Computed values

Q: What does r²SCAN give for monoclinic MgZnO2 (C2/m, #12) (-3.6% uniaxial strain along [100])?
A: The electron effective mass is 0.31 m_e.

Q: What does PET-OMAD-S (machine-learned potential) give for cubic LiPtAgGa (F-43m, #216)?
A: The volume is 14.7 Å³/atom.

Q: What does RPBE give for hexagonal BaSrTi2S6 (P-6m2, #187) (remark: doubtful: it includes the strain energy of another functional's geometry)?
A: The formation energy is -1.69 eV/atom.

Task: estimate the rVV10 result for tetragonal CdGePb2O4 (I4mm, #107).
Answer: formation energy -1.09 eV/atom

Q: What does rev-vdW-DF2 give for orthorhombic tungsten difluoride dioxide (WO2F2) (Pmc21, #26) (remark: doubtful)?
A: The electron effective mass is 0.78 m_e.

Task: estimate the r²SCAN result for monoclinic Y4AsO4Cl (P2/m, #10) (+1% uniaxial strain along [010]).
Answer: volume 17.3 Å³/atom

Task: estimate the AM05 result for orthorhombic Pt2GeSi (Pmn21, #31).
Answer: density of states within about 0.2 eV of the Fermi level 0.244 states/eV per atom

Q: What does AM05 give for cubic ZrCd3 (Pm-3m, #221)?
A: The formation energy is -0.21 eV/atom.